Simulation summary

Calculations on Ag2(NH3)4SO4 (P-421c, tetragonal) with r²SCAN yield a r2SCAN E_g w/o SOC of 3.16 eV.

With r²SCAN, we obtain for C10H10Cl4N4Zn (C2/c, monoclinic) a r2SCAN E_g w/o SOC of 3.84 eV.